According to MACE-MPA-0 (machine-learned potential), the (100) surface of Cs2MoOCl5 (space group I4mm) (7.2 Å film) has a surface energy of 0.1 J/m².

According to HSE06 hybrid DFT, a FeNbGe(010) slab (space group Pnma, no. 62) (3.8 Å film) (remark: doubtful: it includes the strain energy of another functional's geometry) has a surface energy of 2.3 J/m².

At the DFT-LDA level, an In-for-Si substitution in ZrSi₂O₆ (space group C2/c, no. 15) (1 in 8) shows a net spin moment of the cell of 1 μB and a largest spin moment on one atom of 0.234 μB.

According to DFT (PBEsol), neutral Mn on the Pd site (site 2 of 5) in Pd₁₄MnHf (space group P4/mmm, no. 123) (32-atom cell) has a density of states within about 0.4 eV of the Fermi level of 1.012 states/eV per atom, a spin polarisation near the Fermi level of 0.37 %, a net spin moment of the cell of 13.44 μB and a largest spin moment on one atom of 3.968 μB.